DFT results

HSE06 on r²SCAN geometries predicts that an O atom (bonded to 1 In, 1 Ga and 1 Zn at 1.82 to 2.16 Å) in a-InGaZnO4 (low density, 5.53 g/cc) (defect-free quenched configuration #7) (remark: such values missed their lab check; a learned potential made the glass) has a quadrupole coupling C_Q of ¹⁷O of 5.59 MHz.